Calculated properties

| Formula | System | Functional | Remark | Intensity-weighted mean harmonic frequency [1/cm] |
|---|---|---|---|---|
| α-cristobalite SiO2(101) slab bearing 4.9 single silanols (≡Si-OH) per square nanometer of surface | band of the Si-O stretch of OH bonded to Si (mixed with the bend of OH bonded to Si; motion of the slab's own bonds; 5 modes per cell) at the reacting site before the step O-H* + Ru(EtCp)(dmpd) → O-Ru(EtCp)* + Hdmpd (dmpd = 2,4-dimethylpentadienyl), supercell cross-section 1.6 nm² | rev-vdW-DF2 | such values missed their lab check in r2SCAN+rVV10 | 894 |